Computed values

According to r2SCAN+rVV10, initially unpassivated silver (111) surface with fluorine adsorbed to an areal density of 4.6 atoms/nm² (0.86 nm² cell) (remark: from a provisional projection) has an average F-Ag ICOHP for added F at an fcc hollow site bonded to 3 Ag of -0.83 eV and a bond order (ICOBI) averaged over the bonds from added F in a face-centred cubic (fcc) hollow to its 3 Ag neighbours of 0.11.